Calculated properties

non-polar orthorhombic (Pbcn) Hf0.5Zr0.5O2 with Al on 6.25% of the cation sites and Ta on 6.25% of the cation sites, clamped to the polar phase's (001) plane at -2% biaxial strain, in its own lowest orientation, one quasi-random Hf14Zr14Al2Ta2O64 cell
functional: HSE06 on r2SCAN+rVV10 geometries
remark: not checked against measurements
theoretical band gap (counting any defect levels): 5.70 eV

polar orthorhombic (Pca21) HfO2 with S on 6.25% of the anion sites, stress-free, Hf32O60S4 cell, lowest unconstrained path found for polarization reversal in 32 formula units
functional: HSE06 on r2SCAN+rVV10 geometries
theoretical band gap (at the transition state): 4.12 eV

Ba,Ta-codoped polar orthorhombic HfO2 (Pca2₁) with 6.25% Ba and 12.5% Ta on the cation sites, zero external stress, random alloy modelled by one Hf26Ta4Ba2O64 SQS
functional: LDA
remark: not checked against measurements
theoretical band gap (counting any defect levels): 2.91 eV

w-AlN:(Ti,C) with Ti substituting 2.08% of cations and C substituting 2.08% of anions, no applied stress, one quasirandom Al47TiCN47 supercell, single-domain homogeneous reversal by way of the h-BN-type structure
functional: HSE06 on r2SCAN+rVV10 geometries
theoretical band gap (at the transition state): 3.53 eV